Simulation summary

When an O atom (in C9H17HfN2O3; bonded to 2 O) of the adsorbed product of the step O-Hf(C5H5)(NMe2)2* + O3 → O-Hf(NMe2)2(C5H5O3)* (earlier: HfCp(NMe2)3 binds at O-H and loses NMe2 as HNMe2) on α-cristobalite SiO2 (101) with silanol number αOH = 4.9 nm⁻² (single silanols) (θ = 0.61 nm⁻²) is calculated with PBEsol ΔSCF on r²SCAN+rVV10 geometries (remark: its lab check passed, but had no case like this; the product may have lower forms; less sure, as electrons probably drifted into a level that the hole pulls down), the O 1s core-electron binding energy (CEBE) from the adsorbate-free substrate's vacuum level on a scale anchored to one measured line is 539.96 eV and the O 1s binding energy shift relative to the substrate peak is 2.02 eV.

We ran r²SCAN ΔSCF on r²SCAN+rVV10 geometries on an O atom (bonded to Mo) of intact adsorbed MoOCl4 on amorphous Al2O3 with 7.2 OH groups/nm² (θ = 0.90 nm⁻²) (remark: its lab check passed, but had no case like this; one small patch, and a learned potential made the glass; the surface is metastable, as it has a lower form; less sure, as electrons probably drifted into a level that the hole pulls down) and found that its O 1s core-electron binding energy (CEBE) from the adsorbate-free substrate's vacuum level on a scale anchored to one measured line is 537.01 eV, its O 1s binding energy shift relative to the substrate peak is 0.98 eV and its core-hole screening contribution to the O 1s BE shift relative to the substrate signal is -1.51 eV.

We ran HSE06 ΔSCF on r²SCAN+rVV10 geometries on an O atom (bonded to H and C, and to Hf of the surface; donating an H bond to O) of intact adsorbed MeOH on hydroxylated m-HfO2(-111) with terminal and bridging OH coverages of 2.3 and 2.3 nm⁻² (θ = 0.76 nm⁻²) (remark: its lab check passed, but had no case like this) and found that its O 1s core-electron binding energy (CEBE) from the adsorbate-free substrate's vacuum level on a scale anchored to one measured line is 538.00 eV and its O 1s binding energy shift relative to the substrate peak is 2.80 eV.

When a surface O atom (bonded to 2 Ru, and to Hf of the adsorbate; 0.5 Å above the adsorbate-free surface's top heavy atom) beside intact adsorbed HfI4 on (2×2)-O/Ru(0001) (0.25 ML, hcp hollow) (θ = 0.99 nm⁻²) is calculated with PBEsol ΔSCF on r²SCAN+rVV10 geometries (remark: its lab check passed, but had no case like this; partly dissociated, with a bond stretched by over 18%; a bond of the surface opens), the binding energy of the O 1s photoemission line (zero at the Fermi level, calibrated using one measured line) is 530.26 eV.